compound; case; theory; remark; O 1s binding energy shift without final-state effects, relative to the O average in the defect-free film [eV]; change in the atom's initial-state O 1s binding energy on introducing the defect [eV]
amorphous InGaZnO4 (cooled at 270 K/ps); "O atom (bonded to 2 In and 1 Ga; 2.98 Å from the defect) at an O vacancy holding two H (charge 0; as two H on metals; the missing O was bonded to 2 In and 1 Ga; nearest metals Ga at 1.8 Å, In at 2.3 Å, Zn at 2.8 Å, In at 2.9 Å and Zn at 3.5 Å)"; r2SCAN meta-GGA; "not checked against measurements; a learned potential made the glass; includes a lasting rearrangement of the glass; with the core hole its sign may differ"; 0.12; 0.05
amorphous Ga-Zn oxide (Ga:Zn = 1:5); "O atom (bonded to 4 Zn; 2.07 Å from the defect) at an O vacancy holding two H (charge +2; as one H on metal and a hydroxyl; the missing O was bonded to 4 Zn; nearest metals Zn at 2.1 Å, Zn at 2.2 Å, Zn at 2.3 Å, Zn at 2.8 Å and Zn at 3.7 Å)"; r2SCAN meta-GGA; "not checked against measurements; a learned potential made the glass; without the cell's charged background, about 0.2 eV higher per unit of positive charge; with the core hole its sign may differ"; 0.23; 0.44
non-crystalline In-Zn oxide of metal composition In:Zn = 1:1; "O atom (bonded to 2 In and 2 Zn; 2.81 Å from the defect) at interstitial H (charge +1; as a hydroxyl; nearest metals In at 2.5 Å, In at 2.6 Å, In at 2.9 Å, In at 3.2 Å and Zn at 3.2 Å)"; r2SCAN meta-GGA; "not checked against measurements; a learned potential made the glass; includes a lasting rearrangement of the glass; without the cell's charged background, about 0.2 eV higher per unit of positive charge; with the core hole its sign may differ"; 0.20; -0.04
amorphous In-Ga-Zn oxide (In:Ga:Zn = 4:2:3); "O atom (bonded to 2 In and 2 Ga; 3.48 Å from the defect) at an O vacancy holding one H (charge -1; as H on metal; the missing O was bonded to 3 In and 1 Zn; nearest metals In at 2.2 Å, In at 2.2 Å, Zn at 2.3 Å, In at 2.3 Å and Ga at 3.2 Å)"; r2SCAN meta-GGA; "not checked against measurements; a learned potential made the glass; it may ionize in a larger cell; metals trap two of the electrons, and in HSE06 such forms are almost never as stable as charge +1; without the cell's charged background, about 0.2 eV higher per unit of positive charge; with the core hole its sign may differ"; 0.92; 0.10
a-InGaZnO (In:Ga:Zn = 2:2:1); "O atom (bonded to 2 In, 1 Ga and 1 Zn; 3.26 Å from the defect) at interstitial H (charge -1; as a hydroxyl; nearest metals Zn at 2.5 Å, Ga at 2.5 Å, In at 2.8 Å, Zn at 2.8 Å and In at 3.0 Å)"; r2SCAN meta-GGA; "not checked against measurements; a learned potential made the glass; metals trap two of the electrons, and in HSE06 such forms are almost never as stable as charge +1; without the cell's charged background, about 0.2 eV higher per unit of positive charge; with the core hole its sign may differ"; -0.47; -0.34
a-InGaZnO (In:Ga:Zn = 2:1:3); "O atom (bonded to 2 In and 2 Zn; 3.31 Å from the defect) at an O vacancy holding one H (charge -1; as H on metal; the missing O was bonded to 1 In, 2 Ga and 1 Zn; nearest metals Ga at 1.3 Å, In at 1.7 Å, Zn at 2.7 Å, Ga at 3.1 Å and Zn at 3.3 Å)"; r2SCAN meta-GGA; "not checked against measurements; a learned potential made the glass; metals trap two of the electrons, and in HSE06 such forms are almost never as stable as charge +1; without the cell's charged background, about 0.2 eV higher per unit of positive charge; with the core hole its sign may differ"; 0.24; -0.06
amorphous In-Ga-Zn oxide (In:Ga:Zn = 1:1:2); "O atom (bonded to 2 Ga and 2 Zn; 3.09 Å from the defect) at an O vacancy holding one H (charge -1; as H on metal; the missing O was bonded to 1 In and 2 Zn; nearest metals Zn at 1.6 Å, Zn at 1.9 Å, In at 2.0 Å, Zn at 3.0 Å and Zn at 3.1 Å)"; r2SCAN meta-GGA; "not checked against measurements; a learned potential made the glass; it may ionize in a larger cell; metals trap two of the electrons, and in HSE06 such forms are almost never as stable as charge +1; without the cell's charged background, about 0.2 eV higher per unit of positive charge; with the core hole its sign may differ"; 0.30; 0.00
a-InGaZnO (In:Ga:Zn = 10:1:1); "O atom (bonded to 4 In; 2.63 Å from the defect) at interstitial H (charge -1; as H on metal; nearest metals In at 1.9 Å, In at 2.2 Å, In at 2.6 Å, In at 3.2 Å and In at 3.3 Å)"; r2SCAN meta-GGA; "not checked against measurements; a learned potential made the glass; usually not the lowest form at this charge; without the cell's charged background, about 0.2 eV higher per unit of positive charge; with the core hole its sign may differ"; -0.06; -0.04
a-InGaZnO (In:Ga:Zn = 4:1:1); "O atom (neighbours Ga at 1.92 Å (which has 6 O), Zn at 1.95 Å (4 O), In at 2.04 Å (6 O); 3.36 Å from the defect) at an O vacancy holding two H (charge 0; as two H on metals; the missing O was bonded to 3 In and 1 Zn; nearest metals In at 2.1 Å, In at 2.1 Å, In at 2.1 Å, In at 3.3 Å and In at 3.8 Å)"; r2SCAN meta-GGA; "not checked against measurements; a learned potential made the glass; includes a lasting rearrangement of the glass; with the core hole its sign may differ"; -0.30; -0.58
a-InGaZnO (In:Ga:Zn = 1:3:6); "O atom (bonded to 1 Ga and 3 Zn; 3.05 Å from the defect) at an O vacancy (charge +2; the missing O was bonded to 4 Zn; nearest metals Zn at 2.2 Å, Zn at 2.3 Å, Zn at 2.5 Å, Zn at 2.6 Å and Zn at 2.7 Å)"; r2SCAN meta-GGA; "not checked against measurements; a learned potential made the glass; without the cell's charged background, about 0.2 eV higher per unit of positive charge; with the core hole its sign may differ"; 0.53; 0.44
a-InGaZnO (In:Ga:Zn = 2:1:2); "O atom (bonded to 1 In, 1 Ga and 2 Zn; 2.94 Å from the defect) at an O vacancy holding one H (charge +1; as H on metal; the missing O was bonded to 1 In and 2 Ga; nearest metals Ga at 2.1 Å, Ga at 2.4 Å, In at 2.7 Å, Zn at 3.2 Å and Zn at 3.2 Å)"; r2SCAN meta-GGA; "not checked against measurements; a learned potential made the glass; without the cell's charged background, about 0.2 eV higher per unit of positive charge; with the core hole its sign may differ"; -0.09; -0.19
a-InGaZnO (In:Ga:Zn = 5:1:3); "O atom (bonded to 1 In and 2 Zn; 3.46 Å from the defect) at an O vacancy (charge 0; the missing O was bonded to 1 Ga and 2 Zn; nearest metals Ga at 1.6 Å, Zn at 1.7 Å, Zn at 1.7 Å, Zn at 3.0 Å and Zn at 3.2 Å)"; r2SCAN meta-GGA; "not checked against measurements; a learned potential made the glass; with the core hole its sign may differ"; -0.57; 0.01